{"formula": "an O vacancy with added F near the interface of amorphous SiO2 on amorphous InGaZnO4", "case": "1.6 Å into the amorphous SiO2 from interface 1", "xc": "HISS", "remark": "one site in one model; shallow levels aren't counted; includes a wider rearrangement of the stack", "equilibrium charge state over the entire bandgap of amorphous InGaZnO4 [e]": 1}
{"formula": "In substituting for Al near the a-Al2O3/a-InGaZnO4 interface", "case": "d = 1.4 Å from interface 1 into a-Al2O3, local coordination 4 × O", "xc": "r2SCAN meta-GGA", "remark": "one site in one model; shallow levels aren't counted", "equilibrium charge state over the entire bandgap of amorphous InGaZnO4 [e]": 0.00}